First-principles data

Within r2SCAN meta-GGA, the (11-20) surface of TiW3Al2C2 in P3m1 (7.5 Å film) is found to have a WF of 3.96 eV.